Calculated properties

Within r2SCAN, Ti<sub>6</sub>NbVCo<sub>8</sub> (No. 139) (remark: doubtful: it includes the strain energy of another functional's geometry) is found to have a ΔE<sub>mix</sub> vs. P4/mmm Ti<sub>3</sub>VCo<sub>4</sub> and P4/mmm Ti<sub>3</sub>NbCo<sub>4</sub> of -47.16 meV per atom.